Computed values

PBEsol, at the ground state's structure run on orthorhombic lanthanum yttrium oxide (Pnma) finished: estimated depth of Ce³⁺'s 5d level below the conduction band = 0.55 eV